At the LDA level, an Oᵢ⁰ center in CaZn₄Ge₃ (P4/mmm, no. 123) (32-atom cell, from the pure elements) (remark: doubtful: it includes the strain energy of another functional's geometry) shows a formation energy of -1.06 eV.
At the SOGGA level, a V_Au⁰ center in IrAu₂Zn₅ (C2/m, no. 12) (32-atom cell, from the pure elements) (remark: doubtful: it includes the strain energy of another functional's geometry) shows a formation energy of 0.91 eV.
According to LDA, a Csᵢ⁰ center in CsLaIn₂Br₆ (R3, no. 146) (30-atom cell, from the pure elements) (remark: doubtful: it includes the strain energy of another functional's geometry) has a formation energy of -0.59 eV.
At the MS0 level, a V_O⁰ center (4-fold site) in Sr₂HfPtO₆ (C2/m, no. 12) (30-atom cell, from the pure elements) (remark: doubtful: it includes the strain energy of another functional's geometry) shows a formation energy of 3.68 eV.
According to GGA-PBEsol, a Zn_Rh⁰ center in TaRhCoZn (I4̄m2, no. 119) (32-atom cell, from the pure elements) has a formation energy of 1.77 eV.
At the r2SCAN+SOC level, a V_N⁰ center (next to 3 Hf and 3 Sc) in Sc₄HfN₄ (R3̄m, no. 166) (36-atom cell, from the pure elements) (remark: doubtful: it includes the strain energy of another functional's geometry) shows a formation energy of 4.39 eV.
According to PET-OMat-S (machine-learned potential), a V_La⁰ center in BaLaAgS₃ (P2₁/m, no. 11) (24-atom cell, from the pure elements) has a formation energy of 7.80 eV.
At the r²SCAN level, a V_C⁰ center (next to 2 Ta and 4 Ti) in TaTi₄C₅ (I4/m, no. 87) (30-atom cell, from the pure elements) shows a formation energy of 1.00 eV.